DFT results

| crystal | space group | system | theory | result |
|---|---|---|---|---|
| CuLaSTe | P2_1/c | temperature: 300 | Boltzmann equation in PET-MAD, on a structure that the potential relaxed and DFT didn't | average lattice thermal conductivity at room temperature from the Boltzmann transport equation with a machine-learned potential 1.69 W m-1 K-1; lattice contribution to the thermal conductivity at room temperature, maximum over all directions (Boltzmann transport, machine-learnt potential) 2.19 W m-1 K-1; LTC in the most thermally resistive direction at room temperature from the phonon Boltzmann equation with MLIP force constants 1.23 W m-1 K-1; ratio of maximum to minimum directional lattice thermal conductivity at room temperature from the Boltzmann transport equation with a machine learning interatomic potential 1.78; Tr(κL)/3 of the isotope-pure crystal at room temperature from the phonon Boltzmann equation with an ML interatomic potential 1.70 W m-1 K-1; average phonon linewidth-to-frequency ratio at room temperature from the Boltzmann transport equation with a machine-learned interatomic potential 2.3 % |
| CuGaSi2As4 | I-4 | - | r2SCAN meta-GGA | ε_elec from r2SCAN 13.49 |
| Cs3FH4Ni | P4/mmm | - | r2SCAN+rVV10 | ΔHf -0.83 eV per atom |
| LiTaO2 | P63/mmc | - | a symmetry test for piezoelectricity | max. harvester FoM e31,f²/ε 0.0 GPa; hydrostatic piezoelectric coefficient dh 0.0 pC/N; largest shear piezoelectric strain constant 0.0 pC/N; k²_max (thickness-shear mode) 0.0 % |